With HISS, we obtain for Ge on Ga's site with added H near the interface of Si3N4 on the polar faces of GaN (d = 3.2 Å into GaN, interface 1: Ga-polar GaN(0001)/Si3N4) (remark: one site in one model; the passivant doesn't stay bonded at the defect; its depth differs with its charge; not checked against measurements) a H binding energy at fixed charge state q = +1 (free-atom reference, positive = bound) of 0.69 eV.